[r²SCAN ΔSCF on r²SCAN+rVV10 geometries] OH-terminated α-cristobalite SiO2(101) bearing 4.9 single Si–OH groups per square nanometer, C atom (in a molecule with no bond to the surface; bonded to H and 2 C; one of 2 alike) of intact adsorbed Ni(acac)2, surface coverage 0.61 nm⁻² (remark: its lab check passed, but had no case like this): core-level C 1s binding energy (from the vacuum level of the adsorbate-free surface, calibrated to one measured line) = 289.92 eV
[r²SCAN ΔSCF on r²SCAN+rVV10 geometries] HfO2(001) (monoclinic, hydroxylated, bridging OH at 7.6 nm⁻²), C atom (bonded to H and 2 O) of intact adsorbed HCOOH, surface coverage 0.95 nm⁻² (remark: not checked against measurements; at best metastable, as a reacted form is lower): initial-state part of the C 1s shift (relative to C bonded to H and 2 O in gaseous HCOOH) = 0.88 eV
[LAK on r²SCAN geometries] amorphous Ga-Zn mixed oxide with a molar Ga-to-Zn ratio of 1:5, O atom (bonded to 4 Zn; 3.26 Å from the defect) at interstitial H (charge -1; as a hydroxyl; nearest metals Zn at 2.5 Å, Zn at 2.5 Å, Zn at 2.8 Å, Zn at 2.9 Å and Ga at 3.0 Å) (remark: such values missed their lab check; a learned potential made the glass; metals trap two of the electrons, and in HSE06 such forms are almost never as stable as charge +1; includes a lasting rearrangement of the glass): quadrupole coupling C_Q of ¹⁷O = 2.10 MHz
[DD-r²SCAN + one-dimensional multiphonon theory with HSE06 coupling] α-Al2O3, defect pair of germanium at the aluminum position and an oxygen vacancy (GeAl–VO), net spin moment: 1 μB for charge +2, 0 μB for charge +1 (remark: one charge is never the lowest (negative U); depends on where the coupling is taken; such values missed their lab check badly, and real capture can be far faster): direct multiphonon capture cross-section at 300 K (hole capture at charge +1) = 1.9e-21 cm²
[r²SCAN + T-matrix and Boltzmann transport] ZnInGaO4 (R3m, rhombohedral), boron at the oxygen position (BO), ordered supercell, O site with 3 Ga + 1 Zn neighbours, charge state +3, B relaxed off-site (interstitial–vacancy-like), free-carrier scattering excluded, 1×10²⁰ defects cm⁻³ (remark: this method missed its lab check on dopants that give free carriers; the defect's scattering is probably a little low; the real, disordered material conducts heat much less well; its structure depends on the supercell's size): mean phonon-defect scattering rate (0.5 THz) = 0.17 ns⁻¹, mean phonon-defect scattering rate (1 THz) = 3.1 ns⁻¹, mean phonon-defect scattering rate (1.5 THz) = 21 ns⁻¹, mean phonon-defect scattering rate (2 THz) = 81 ns⁻¹, mean phonon-defect scattering rate (3 THz) = 140 ns⁻¹, mean phonon-defect scattering rate (4 THz) = 160 ns⁻¹
[HSE06 (relaxed in HSE06)] H_i defect in amorphous In-Si oxide, cation ratio In:Si = 5:1, structure 4, 155 atoms per cell (remark: a learned potential made the glass; the activation energy is too high, to judge by measurements on In-Ga-Zn oxides): long-range migration barrier from the deepest site (charge +1) = 1.34 eV
[RPBE//r²SCAN+rVV10] uncovered W(110) surface, reaction NMe2* + H* → HNMe2 (ligand's removal by adsorbed hydrogen; following HNMe2 → NMe2* + H*), 1.13 nm² supercell (remark: not checked against measurements): reaction energy (to the separated products) = 1.04 eV
[HSE06 on r²SCAN geometries] AlN (P6_3mc, hexagonal), O_i at a perfect screw dislocation on the basal plane, Burgers vector 1/3⟨11-20⟩, line along ⟨11-20⟩, core structure: shuffle set, in the middle of a six-membered ring, one defect per 12.4 Å of line (remark: not checked against measurements): most stable charge state (at the core, Fermi level at mid-gap) = 0.00 e, most stable charge state (in the bulk, Fermi level at mid-gap) = 0.00 e, transition level above the bulk valence band (+1/0, at the core) = 1.79 eV, transition level above the bulk valence band (0/-2, at the core) = 4.58 eV, transition level above the bulk valence band (+3/+2, in the bulk) = 0.24 eV, transition level above the bulk valence band (+2/+1, in the bulk) = 1.69 eV
[r²SCAN molecular dynamics] monolayer MoS2 with O substituting for S at 8.6 per nm², recoil ejection of MoO from the surface, E_kick = 18.8 eV away from the surface along its normal, on MoO as a whole incl. bridging ligands, single run, 3 Mo-S, 2 Mo-O and 2 O-Mo anchoring bonds, Mo 1.63 Å below the topmost atom, 1.40 nm² cell, 0 K: magnetic moment within the MoO's atomic spheres (at 9.37 fs) = 0.00 μB, magnetic moment within the MoO's atomic spheres (at 19.89 fs) = 1.29 μB, magnetic moment within the MoO's atomic spheres (at 30.86 fs) = 1.41 μB, magnetic moment within the MoO's atomic spheres (at 42.6 fs) = 1.85 μB, magnetic moment within the MoO's atomic spheres (at 55.1 fs) = 2.13 μB, magnetic moment within the MoO's atomic spheres (at 68.93 fs) = 1.85 μB
[r2SCAN meta-GGA] zinc-blende GaAs, defect pair of selenium at the arsenic position and silicon at the arsenic position (SeAs–SiAs), charge state 0: Bader charge of As (mean over 4 atoms 5.3 Å from the defect's centre) = -0.67 e, Bader charge of As (mean over 2 atoms 6.0 Å from the defect's centre) = -0.67 e
[DFT (PBEsol)] HfC (Fm-3m, cubic), under (001)[110] shear, all other stress components relaxed: true shear stress (at 21% shear strain) = 29.0 GPa, true shear stress (at 24.5% shear strain) = 30.5 GPa, true shear stress (at 28% shear strain) = 30.7 GPa, true shear stress (at 31.5% shear strain) = 29.8 GPa
[optB88-vdW//rev-vdW-DF2] cleavage of Al(C2H5)Br2* into Al(C2H5)Br* + Br* on a D0₂₃ ZrAl3(110) slab terminated by Al (remark: the same calculation in rev-vdW-DF2 missed its lab check): activation barrier from the adsorbed reactant = 0.04 eV, energy of the transition state relative to the gas-phase reactant = -2.05 eV